{"formula": "α-quartz silica", "case": "O_{i}–O_{i} complex, charge -1, spin 1/2, about C1 symmetry, nucleus: Si with 5 O at 1.63 to 2.03 Å, 2.03 Å from the atom with the most spin", "xc": "r2SCAN on HSE06 geometries", "∫(ρ↑ − ρ↓) dV over the atom's Voronoi cell [electrons]": -0.002}